First-principles data

Crystal	Space group	Theory	Result
Ti2AlN	C2/m	DFT-PBEsol	density of states within about 0.4 eV of the Fermi energy 0.496 states/eV per atom; highest Γ-point phonon frequency of the simulation cell 629.4 cm^-1
K2LiIrCl6	I4/m	DFT-PBEsol	C33 34.73 GPa; C44 7.80 GPa; isotropic Poisson ratio (VRH) 0.341; polycrystalline P-wave velocity 3.360 km/s; transverse sound velocity vt of the polycrystalline aggregate 1.651 km/s; Debye temperature from elastic wave velocities 194.8 K